First-principles data

compound  symmetry  system  method  remark  result
GeMgN4SiSn  Cm, no. 8  ε_biax = -1% in the (001) plane  DFT-r2SCAN  -  unit-cell parameter a 8.692 Å; cell parameter along the b axis 5.435 Å; lattice parameter c 5.022 Å; mass density 4.992 g/cm³; mean distance to the closest neighbouring atom 1.841 Å; minimum first-shell distance around Mg 2.077 Å
B2NP  P3m1, no. 156  -  DFT-PBE  doubtful: the gap is so narrow that the bands may be inverted  electron effective mass 0.42 m_e
I6TiZn  R-3, no. 148  -  DFT-PBEsol  -  mass density 5.644 g/cm³; mean distance to the closest neighbouring atom 2.738 Å; unit-cell parameter a 6.898 Å; lattice parameter c 18.73 Å; I-site bond length averaged over the 2 nearest neighbours 2.772 Å
Al5Cu  R-3c, no. 167  -  DFT-PBE  -  mean atomic volume 15.8 Å³/atom